Compound & Symmetry & Method & Remark & Result & measured \\
\hline
monoclinic O2V & P21/c & r2SCAN meta-GGA & - & maximum local magnetic moment 0.86 μ_B; spontaneous magnetization 0.40 T; energy advantage of parallel spin alignment over the best alternative arrangement 55 meV per magnetic atom & - \\
DyFeO3 & Pm-3m & r²SCAN+U & 4f moments left out & maximum local magnetic moment 3.84 μ_B; spontaneous magnetization 0.00 T; energy advantage of parallel spin alignment over the best alternative arrangement -377 meV per magnetic atom & DyFeO3 (Pnma): saturation magnetisation 0.0128 T (orthoferrite, weak net moment) \\
Bi5Zr2O12 & C2/m & r2SCAN meta-GGA & the magnetic order is undecided & maximum local magnetic moment 0.15 μ_B; spontaneous magnetization 0.04 T; absolute spin polarisation at the Fermi level 5 %; energy advantage of parallel spin alignment over the best alternative arrangement 4 meV per magnetic atom & - \\
bornhardtite (Co3Se4) & - & r²SCAN+rVV10 & the magnetic order is undecided & maximum local magnetic moment 1.99 μ_B; spontaneous magnetization 0.00 T & - \\
Sc4CoZn3 & P4/mmm & r2SCAN meta-GGA & - & maximum local magnetic moment 1.43 μ_B; spontaneous magnetization 0.00 T; absolute spin polarisation at the Fermi level 0.00 %; energy advantage of parallel spin alignment over the best alternative arrangement -5 meV per magnetic atom & - \\
O7Tb2V2 & Fd-3m & r2SCAN meta-GGA & 4f moments left out & maximum local magnetic moment 0.84 μ_B; spontaneous magnetization 0.19 T; energy advantage of parallel spin alignment over the best alternative arrangement 10 meV per magnetic atom & - \\
F3Mn2O & Imma & r²SCAN+U & - & maximum local magnetic moment 4.06 μ_B; spontaneous magnetization 1.46 T; energy advantage of parallel spin alignment over the best alternative arrangement 4 meV per magnetic atom & - \\
Al9BaFe2 & P6/mmm & r2SCAN meta-GGA & - & maximum local magnetic moment 1.19 μ_B; spontaneous magnetization 0.00 T; absolute spin polarisation at the Fermi level 0.00 %; energy advantage of parallel spin alignment over the best alternative arrangement -29 meV per magnetic atom & - \\
Sr2La2Cr3SbO12 & C2/m & r2SCAN meta-GGA & the magnetic order is undecided & maximum local magnetic moment 2.34 μ_B; spontaneous magnetization 0.15 T; energy advantage of parallel spin alignment over the best alternative arrangement -68 meV per magnetic atom & - \\
Ba3NiO9Ta2 & P-3m1 & r²SCAN+U & - & maximum local magnetic moment 1.74 μ_B; spontaneous magnetization 0.00 T; energy advantage of parallel spin alignment over the best alternative arrangement -1 meV per magnetic atom & - \\
Ca3CrSe5 & P63/mcm & r2SCAN meta-GGA & - & maximum local magnetic moment 2.83 μ_B; spontaneous magnetization 0.00 T; absolute spin polarisation at the Fermi level 0.00 %; energy advantage of parallel spin alignment over the best alternative arrangement -37 meV per magnetic atom & - \\
Gd2PtRu & P4/mmm & r²SCAN+rVV10 & - & maximum local magnetic moment 7.09 μ_B; spontaneous magnetization 1.99 T; absolute spin polarisation at the Fermi level 1 % & - \\
B4CoMn3 & Pm & r2SCAN meta-GGA & - & maximum local magnetic moment 2.28 μ_B; spontaneous magnetization 1.20 T; absolute spin polarisation at the Fermi level 31 %; energy advantage of parallel spin alignment over the best alternative arrangement 52 meV per magnetic atom & - \\
Ni13O42Sr18 & P1 & r²SCAN+U & the magnetic order is undecided & maximum local magnetic moment 1.94 μ_B; spontaneous magnetization 0.05 T; energy advantage of parallel spin alignment over the best alternative arrangement -1 meV per magnetic atom & - \\
InNTi3 & Pm-3m & r²SCAN+rVV10 & - & maximum local magnetic moment 0.37 μ_B; spontaneous magnetization 0.00 T; absolute spin polarisation at the Fermi level 0.00 %; energy advantage of parallel spin alignment over the best alternative arrangement -7 meV per magnetic atom & - \\
C2MoTiV2Zn2 & P3m1 & r2SCAN meta-GGA & the magnetic order is undecided & maximum local magnetic moment 0.12 μ_B; spontaneous magnetization 0.02 T; absolute spin polarisation at the Fermi level 3 %; energy advantage of parallel spin alignment over the best alternative arrangement 2 meV per magnetic atom & - \\
Ca14CdCuO16 & Pmmm & r²SCAN+U & - & maximum local magnetic moment 0.65 μ_B; spontaneous magnetization 0.00 T; energy advantage of parallel spin alignment over the best alternative arrangement -4 meV per magnetic atom & - \\
Be3Fe & Pm-3m & r2SCAN meta-GGA & - & maximum local magnetic moment 1.85 μ_B; spontaneous magnetization 0.59 T; absolute spin polarisation at the Fermi level 57 %; energy advantage of parallel spin alignment over the best alternative arrangement 184 meV per magnetic atom & - \\
CuMg2O8V2 & P21/c & r²SCAN+U & the magnetic order is undecided & maximum local magnetic moment 0.67 μ_B; spontaneous magnetization 0.08 T; energy advantage of parallel spin alignment over the best alternative arrangement 0.0 meV per magnetic atom & - \\
LaMnO6SbSr & Pc & r2SCAN meta-GGA & - & maximum local magnetic moment 4.14 μ_B; spontaneous magnetization 0.00 T; energy advantage of parallel spin alignment over the best alternative arrangement -25 meV per magnetic atom & - \\
O19Os6Sr4 & I23 & r2SCAN meta-GGA & - & maximum local magnetic moment 0.61 μ_B; spontaneous magnetization 0.00 T; energy advantage of parallel spin alignment over the best alternative arrangement -43 meV per magnetic atom & - \\
O12W2Y5 & C2/m & r²SCAN+U & the magnetic order is undecided & maximum local magnetic moment 0.18 μ_B; spontaneous magnetization 0.05 T; energy advantage of parallel spin alignment over the best alternative arrangement 0.0 meV per magnetic atom & - \\
Y5Co5Ga & Cmcm & r²SCAN+rVV10 & - & maximum local magnetic moment 1.42 μ_B; spontaneous magnetization 0.00 T; absolute spin polarisation at the Fermi level 0.00 %; energy advantage of parallel spin alignment over the best alternative arrangement -7 meV per magnetic atom & - \\
Hf2SbSc & P42/mmc & r2SCAN meta-GGA & the magnetic order is undecided & maximum local magnetic moment 0.14 μ_B; spontaneous magnetization 0.02 T; absolute spin polarisation at the Fermi level 20 %; energy advantage of parallel spin alignment over the best alternative arrangement 2 meV per magnetic atom & - \\
B4CrV & P6/mmm & r2SCAN meta-GGA & - & maximum local magnetic moment 2.26 μ_B; spontaneous magnetization 0.00 T; absolute spin polarisation at the Fermi level 0.00 %; energy advantage of parallel spin alignment over the best alternative arrangement -17 meV per magnetic atom & - \\
CdLaSc & P4/nmm & r2SCAN meta-GGA & the magnetic order is undecided & maximum local magnetic moment 0.06 μ_B; spontaneous magnetization 0.02 T; energy advantage of parallel spin alignment over the best alternative arrangement 3 meV per magnetic atom & - \\
GeMn4Ru & Cmmm & r2SCAN meta-GGA & - & maximum local magnetic moment 3.69 μ_B; spontaneous magnetization 0.00 T; absolute spin polarisation at the Fermi level 0.00 %; energy advantage of parallel spin alignment over the best alternative arrangement -171 meV per magnetic atom & - \\
H7Mn4 & P-43m & r²SCAN+rVV10 & - & maximum local magnetic moment 2.80 μ_B; spontaneous magnetization 2.04 T; absolute spin polarisation at the Fermi level 60 %; energy advantage of parallel spin alignment over the best alternative arrangement 167 meV per magnetic atom & - \\
Ba2GdNbO6 double perovskite & I4/m & r2SCAN meta-GGA & the magnetic order is undecided & maximum local magnetic moment 6.84 μ_B; spontaneous magnetization 0.53 T; energy advantage of parallel spin alignment over the best alternative arrangement 0.0 meV per magnetic atom & - \\
Ac5O12Pt2 & C2/m & r2SCAN meta-GGA & the magnetic order is undecided & maximum local magnetic moment 0.17 μ_B; spontaneous magnetization 0.04 T; energy advantage of parallel spin alignment over the best alternative arrangement 0.0 meV per magnetic atom & - \\
CrRh3 & Pm-3m & r2SCAN meta-GGA & - & maximum local magnetic moment 2.85 μ_B; spontaneous magnetization 0.00 T; absolute spin polarisation at the Fermi level 0.00 %; energy advantage of parallel spin alignment over the best alternative arrangement -41 meV per magnetic atom & - \\
RuZn3 & I4/mmm & r2SCAN meta-GGA & - & maximum local magnetic moment 0.77 μ_B; spontaneous magnetization 0.00 T; absolute spin polarisation at the Fermi level 0.00 %; energy advantage of parallel spin alignment over the best alternative arrangement -12 meV per magnetic atom & - \\